Within DFT-LDA, V2HfC (space group Cmmm, No. 65) (keeping the HfTi2C lattice) is found to have an electronic density of states near the Fermi level (within about 0.2 eV) of 1.120 states/eV per atom, a mean Fermi speed of 1.904 10⁵ m/s and a largest atomic spin magnetic moment of 0.000 Bohr magnetons.

Within DFT-LDA, Pt2YCa (space group P4/mmm, No. 123) ([001] axis strained uniaxially by -1.5%) is found to have an electronic density of states near the Fermi level (within about 0.2 eV) of 0.396 states/eV per atom, a mean Fermi speed of 7.464 10⁵ m/s, an E_strained − E_unstrained of 1.224 meV per atom and a uniaxial stress σ (positive in tension) of -1.229 GPa.